First-principles data

## triclinic PdY₆Br₁₀ (space group P1̄)
an independent-particle absorption spectrum (r2SCAN+rVV10, shifted to HSE06's gap) results
birefringence Δn at 589 nm: 0.213
n(589 nm): 2.08
computed optical absorption edge minus bandgap: 0.15 eV

## trigonal BaTe₂O₆ (space group P312)
an independent-particle absorption spectrum (r2SCAN+rVV10, shifted to HSE06's gap) results
birefringence Δn at 589 nm: 0.150
n(589 nm): 2.13
computed optical absorption edge minus bandgap: 0.41 eV

## orthorhombic KMoO₆As (space group Fddd)
an independent-particle absorption spectrum (r2SCAN, shifted to HSE06's gap) results
birefringence Δn at 589 nm: 0.138
n(589 nm): 1.86
computed optical absorption edge minus bandgap: 0.41 eV

## triclinic PtSi₃P₂ (space group P1)
an independent-particle absorption spectrum (r2SCAN+rVV10, shifted to HSE06's gap) results
birefringence Δn at 589 nm: 0.784
n(589 nm): 5.04
computed optical absorption edge minus bandgap: 0.76 eV

## Ba2CaMoO6 (space group Fm-3m)
an independent-particle absorption spectrum (r2SCAN+rVV10, shifted to HSE06's gap) results
birefringence Δn at 589 nm: 0.000
n(589 nm): 2.23
computed optical absorption edge minus bandgap: 0.41 eV

## AsCl5 (space group Pmmn)
an independent-particle absorption spectrum (r2SCAN, shifted to HSE06's gap) results
birefringence Δn at 589 nm: 0.114
n(589 nm): 1.83
computed optical absorption edge minus bandgap: 0.58 eV

## rhombohedral ZrInRbBr₆ (space group R3)
an independent-particle absorption spectrum (r2SCAN+rVV10, shifted to HSE06's gap) results
birefringence Δn at 589 nm: 0.057
n(589 nm): 2.18
computed optical absorption edge minus bandgap: 0.18 eV

## orthorhombic TaCuRb₂Se₄ (space group Fddd)
an independent-particle absorption spectrum (r2SCAN+rVV10, shifted to HSE06's gap) results
birefringence Δn at 589 nm: 0.233
n(589 nm): 2.40
computed optical absorption edge minus bandgap: 0.22 eV

## triclinic Hg₃Ge₃Si₅O₁₇ (space group P1)
an independent-particle absorption spectrum (r2SCAN, shifted to HSE06's gap) results
birefringence Δn at 589 nm: 0.487
n(589 nm): 1.83
computed optical absorption edge minus bandgap: 0.10 eV

## Cs2Ag3Br7 (space group Pm)
an independent-particle absorption spectrum (r2SCAN+rVV10, shifted to HSE06's gap) results
birefringence Δn at 589 nm: 0.821
n(589 nm): 2.25
computed optical absorption edge minus bandgap: 0.12 eV

## β-TaLi₃O₄
an independent-particle absorption spectrum (r2SCAN+rVV10, shifted to HSE06's gap) results
birefringence Δn at 589 nm: 0.036
n(589 nm): 1.94
computed optical absorption edge minus bandgap: 0.18 eV

## tetragonal CdSiSe₃ (space group I4̄2d)
an independent-particle absorption spectrum (r2SCAN, shifted to HSE06's gap) results
birefringence Δn at 589 nm: 0.060
n(589 nm): 2.61
computed optical absorption edge minus bandgap: 0.24 eV

## rhombohedral Ca₂PCl (space group R3̄m)
an independent-particle absorption spectrum (r2SCAN+rVV10, shifted to HSE06's gap) results
birefringence Δn at 589 nm: 0.128
n(589 nm): 2.50
computed optical absorption edge minus bandgap: 0.33 eV

## triclinic Ti₁₂Hg₇Sr₅O₃₆ (space group P1̄)
an independent-particle absorption spectrum (r2SCAN, shifted to HSE06's gap) results
birefringence Δn at 589 nm: 0.054
n(589 nm): 2.56
computed optical absorption edge minus bandgap: 0.08 eV

## rhombohedral ZnMgLi₂N₂ (space group R3m)
an independent-particle absorption spectrum (r2SCAN+rVV10, shifted to HSE06's gap) results
birefringence Δn at 589 nm: 0.014
n(589 nm): 2.32
computed optical absorption edge minus bandgap: 0.02 eV

## cubic ScAgCs₂Cl₆ (space group Fm3̄m)
an independent-particle absorption spectrum (r2SCAN+rVV10, shifted to HSE06's gap) results
birefringence Δn at 589 nm: 0.000
n(589 nm): 1.83
computed optical absorption edge minus bandgap: 0.02 eV